{"formula": "WMoO4", "sg": "P-6m2, no. 187", "case": "neutral W vacancy defect, 24-atom cell", "xc": "PBE+D3(BJ)", "mean outward shift of the defect site's first shell of neighbours [Å]": 0.069, "largest shift of a host atom [Å]": 0.119}
{"formula": "Na6PBi", "sg": "P-6m2, no. 187", "case": "neutral Na vacancy defect (3-fold site), 24-atom cell", "xc": "PBEsol", "mean outward shift of the defect site's first shell of neighbours [Å]": -0.137, "largest shift of a host atom [Å]": 0.235}
{"formula": "ScCuSi", "sg": "P31m, no. 157", "case": "neutral Cu-on-Si antisite defect (next to 3 Cu and 6 Sc), 27-atom cell", "xc": "PBEsol", "mean outward shift of the defect site's first shell of neighbours [Å]": 0.016, "largest shift of a host atom [Å]": 0.091}
{"formula": "Ti4HgPbC2", "sg": "P-6m2, no. 187", "case": "neutral C vacancy defect, 32-atom cell", "xc": "PBEsol", "mean outward shift of the defect site's first shell of neighbours [Å]": 0.073, "largest shift of a host atom [Å]": 0.091}